Simulation summary

When Cs2NaAlH6 in R-3m, rhombohedral is calculated with r2SCAN meta-GGA, the DOS effective mass md* of the conduction band is 0.41 m_0, the effective density of states at the conduction band edge at room temperature is 6.6e+18 cm^-3, the energy separation between the two lowest conduction bands is 1.38 eV, the effective hole mass is 1.9 m_0, the mdh* is 4.2 m_0 and the effective density of states for holes at room temperature is 2.2e+20 cm^-3.
When BeCdSi2As4 in I-4, tetragonal is calculated with r2SCAN meta-GGA, the DOS effective mass md* of the conduction band is 0.74 m_0, the effective density of states at the conduction band edge at room temperature is 1.6e+19 cm^-3, the energy separation between the two lowest conduction bands is 0.12 eV, the effective hole mass is 0.39 m_0, the mdh* is 0.97 m_0 and the effective density of states for holes at room temperature is 2.4e+19 cm^-3.
When La2Zn6Si3 in P-62m, hexagonal is calculated with r2SCAN meta-GGA, the lightness (L*) is 82, the color coordinate a* is -4, the CIELAB b* is 2 and the chroma C* is 4.
When Li14MgSi4 in I-42d, tetragonal is calculated with r2SCAN meta-GGA, the in-plane (ab) electron effective mass is 0.34 m_0 and the electron m* (∥ c) is 0.56 m_0.